[HSE06 hybrid DFT] rhombohedral Ba₃Ag₂ (space group No. 148), calcium replacing barium (CaBa) (14-fold site), 1 in every 18 substituted: substitution energy = -0.18 eV
[vdW-DF3-opt1] InGaAlSb3 (space group P3m1), Pb substituting for In (site 1 of 2), 1 in 6 (remark: doubtful: it includes the strain energy of another functional's geometry): substitution energy = 0.88 eV
[GGA-PBEsol] tetragonal BeZn₃Te₄ (space group No. 115), selenium replacing tellurium (SeTe) (next to 2 Be and 2 Zn), 1 in every 16 substituted: substitution energy = -0.47 eV
[PET-OMat-S (machine-learned potential)] cubic TiCr₂ (space group No. 227), beryllium replacing chromium (BeCr), 1 in every 16 substituted: substitution energy = 0.45 eV
[GGA-PBEsol] D022 TiAl3 (space group I4/mmm), Sn substituting for Ti, 1 in 9: substitution energy = 2.94 eV
[r²SCAN+rVV10] tetragonal Ca₂MgAg₄Al₃ (space group No. 115), gallium replacing magnesium (GaMg), 1 in every 4 substituted (remark: doubtful): substitution energy = -0.08 eV
[GGA-PBEsol] rhombohedral Al₆BAs₇ (space group No. 160), silicon replacing boron (SiB), 1 in every 4 substituted: substitution energy = -1.29 eV
[r2SCAN meta-GGA] hexagonal MnCoGe, zinc replacing manganese (ZnMn), 1 in every 12 substituted: substitution energy = 1.07 eV
[r2SCAN meta-GGA] trigonal NbVC (space group No. 156), germanium replacing carbon (Ge_C) (next to 6 V), 1 in every 12 substituted: substitution energy = 3.76 eV
[HSE06 hybrid DFT] hexagonal Y₅Si₃ (space group No. 193), gadolinium replacing yttrium (GdY) (15-fold site), 1 in every 20 substituted (remark: doubtful: it includes the strain energy of another functional's geometry): substitution energy = 0.22 eV
[DFT-LDA] C15 NbCr2 (space group Fd-3m), Cu substituting for Cr, 1 in 16 (remark: doubtful: it includes the strain energy of another functional's geometry): substitution energy = 0.54 eV
[DFT-LDA] trigonal In₂Al₄As₃Sb₃ (space group No. 156), bismuth replacing antimony (BiSb) (site 3 of 3), 1 in every 12 substituted (remark: doubtful: it includes the strain energy of another functional's geometry): substitution energy = 0.51 eV
[r²SCAN+rVV10] monoclinic Al₃B₃P₄As₂ (space group No. 8), nickel replacing aluminum (NiAl) (site 1 of 3), 1 in every 6 substituted: substitution energy = 0.68 eV
[r²SCAN+rVV10] CaAl2B2O7 (space group R32), Ga substituting for Al, 1 in 8 (remark: doubtful: it includes the strain energy of another functional's geometry): substitution energy = 3.18 eV
[BLYP] cubic ScZrRuIr (space group No. 216), niobium replacing scandium (NbSc), 1 in every 8 substituted (remark: doubtful: it includes the strain energy of another functional's geometry): substitution energy = 1.87 eV
[GGA-PBEsol] orthorhombic NiAl₃ (space group No. 47), zinc replacing aluminum (ZnAl) (next to 10 Al and 2 Ni), 1 in every 24 substituted: substitution energy = -0.02 eV
[DFT-LDA] orthorhombic In₈PAs₇ (space group No. 25), carbon replacing arsenic (CAs) (site 5 of 5), 1 in every 14 substituted (remark: doubtful: it includes the strain energy of another functional's geometry): substitution energy = 3.39 eV
[r2SCAN meta-GGA] orthorhombic HfIrPtNi (space group No. 47), gallium replacing platinum (GaPt), 1 in every 8 substituted: substitution energy = 0.52 eV
[GGA-PBEsol] zinc-blende BP (space group F-43m), Pt substituting for B, 1 in 27 (remark: doubtful): substitution energy = 2.86 eV
[HSE06 hybrid DFT] monoclinic Pt₇Ag₅ (space group No. 8), iron replacing platinum (FePt) (site 5 of 7), 1 in every 21 substituted (remark: doubtful: it includes the strain energy of another functional's geometry): substitution energy = -1.11 eV
[HSE06 hybrid DFT] monoclinic GaAl₃As₄ (space group No. 8), germanium replacing gallium (GeGa) (site 1 of 2), 1 in every 4 substituted (remark: doubtful: it includes the strain energy of another functional's geometry): substitution energy = 1.73 eV
[r²SCAN+D3(BJ)] monoclinic Pt₅PdSe₁₂ (space group No. 12), bromine replacing selenium (BrSe) (site 4 of 4), 1 in every 24 substituted: substitution energy = 0.20 eV
[r²SCAN+rVV10] trigonal Al₄P₃As (space group No. 156), silicon replacing arsenic (SiAs), 1 in every 4 substituted (remark: doubtful: it includes the strain energy of another functional's geometry): substitution energy = 2.36 eV
[r2SCAN meta-GGA] Ta3Sn (space group P4/mmm), Bi substituting for Sn, 1 in 8: substitution energy = 1.36 eV
[GGA-PBEsol] hexagonal Co₅Si₃ (space group No. 193), aluminum replacing cobalt (AlCo) (8-fold site), 1 in every 20 substituted: substitution energy = 0.48 eV
[HSE06 hybrid DFT] orthorhombic CaY₂Se₄ (space group No. 74), phosphorus replacing selenium (PSe) (4-fold site), 1 in every 32 substituted (remark: doubtful: it includes the strain energy of another functional's geometry): substitution energy = 2.86 eV
[r²SCAN+rVV10] rhombohedral SbSeCl (space group No. 166), tin replacing antimony (SnSb), 1 in every 8 substituted (remark: doubtful: it includes the strain energy of another functional's geometry): substitution energy = -0.26 eV
[PET-OMat-S (machine-learned potential)] monoclinic Ba₂GeSe₄ (space group No. 11), tin replacing germanium (SnGe), 1 in every 4 substituted: substitution energy = 0.03 eV
[WC] Ba2RuN2 (space group I4/mmm), La substituting for Ba, 1 in 10 (remark: doubtful: it includes the strain energy of another functional's geometry): substitution energy = -0.66 eV
[r2SCAN meta-GGA] monoclinic BaAs₂ (space group No. 7), phosphorus replacing arsenic (PAs) (site 4 of 6), 1 in every 24 substituted: substitution energy = 0.07 eV
[GGA-PBEsol] tetragonal Co₂HfSi₂ (space group No. 139), manganese replacing cobalt (MnCo), 1 in every 10 substituted: substitution energy = 0.73 eV
[r²SCAN+rVV10] triclinic BiTe₂Br₄ (space group No. 2), iodine replacing tellurium (ITe) (site 2 of 2), 1 in every 8 substituted: substitution energy = 0.10 eV